* InGaZnO₄ (amorphous, quench rate = 3 K/ps), Zn atom (bonded to 4 O; 2.53 Å from the defect) at interstitial H (charge -1; as a hydroxyl; nearest metals Ga at 2.4 Å, Ga at 2.5 Å, Zn at 2.5 Å, Ga at 2.8 Å and In at 2.8 Å): HSE06 on r2SCAN geometries (remark: such values missed their lab check; a learned potential made the glass; the structure isn't a minimum in HSE06; metals trap two of the electrons, and in HSE06 such forms are almost never as stable as charge +1; includes a lasting rearrangement of the glass; the sign means little, as η is near 1) ⁶⁷Zn quadrupolar coupling constant C_Q -24.5 MHz